Ag7In (Fmmm) | MACE-MPA-0 (machine-learned potential) | V/N 18.5 A^3/atom
CdPtSi (Pnma) | r2SCAN | V/N 16.9 A^3/atom
V7Ni (I4/mmm) | MVS | calculated E_gap 0.00 eV
TiMo5Al2 (P-4m2) | AM05 | ΔHf -0.27 eV per atom
Nb6MoOs (Pmmm) | PBEsol | calculated E_gap 0.00 eV
LiNbIrAl (F-43m) | MVS | harmonic mean of the directional hole effective masses 0.252 m_e
KNaTl2Cl8 (I-4), -1% uniaxial strain along [100] | r2SCAN | electron band mass 0.58 m_e
Mo2InGaO8 (Imm2), at 7.5 GPa | WC | net magnetization 0.15 μ_B/atom
MnCoLi2 (P4/mmm) | PBEsol (remark: doubtful) | V/N 12.1 A^3/atom
Fe3Co3Ni (I4mm), -2.4% biaxial strain in the (110) plane | SevenNet-l3i5 (machine-learned potential) (remark: doubtful: it relaxed to a cell whose proportions differ from the given one's by over 8%) | V/N 11.2 A^3/atom
Sc3Ir2Cd3 (P-62m) | MACE-MPA-0 (machine-learned potential) (remark: without LO-TO splitting) | highest-frequency Γ mode without LO–TO splitting 218 cm⁻¹
Cu4Al2InBS8 (C2), +1% biaxial strain in the (001) plane, other dimensions held | SCAN | harmonic mean of the directional hole effective masses 0.914 m_e
Ba6ZnAu (I4/mmm) | PBEsol (remark: without LO-TO splitting) | highest-frequency Γ mode without LO–TO splitting 104 cm⁻¹
SrLa2Te2F4 (I4/mmm), +1% uniaxial strain along [001] | PET-OMat-S (machine-learned potential) | V/N 21.6 A^3/atom
Li3PuO4 (I4/mmm) | SevenNet-0 (machine-learned potential) | elastic modulus C44 57.50 GPa | polycrystalline Poisson's ratio ν (Hill average) 0.237 | longitudinal sound velocity vl (polycrystalline) 5.283 km s⁻¹ | transverse elastic wave velocity in the polycrystal 3.102 km s⁻¹ | Debye temperature from elastic constants 469.9 K
RuCuZn2 (P42/mmc) | MACE-MPA-0 (machine-learned potential) | K0 142 GPa